DFT results

- K3Ta2Mo2O12 in P4mm: r²SCAN mean atomic volume 12.8 Å3/atom
- GdMg2Au3 in P-3m1: r²SCAN mean atomic volume 20.1 Å3/atom